Calculated properties

r2SCAN+rVV10 run on GaN(0001) at θ(F) = 0.75 ML with respect to top-layer Ga, with 7.6 × 10¹⁴ HF cm⁻² adsorbed, 1.05 nm² supercell (remark: a rebuilt layer, which a real surface needn't reach; from a provisional projection; the polar slab has an unscreened field) finished: bond-averaged F–Ga ICOHP for added F with 2-fold Ga coordination and at least one bonded Ga more than 0.6 Å above it = -4.18 eV, mean ICOBI bond order of F–Ga bonds for an added F atom bound to 2 Ga with at least one of them over 0.6 Å higher than itself = 0.36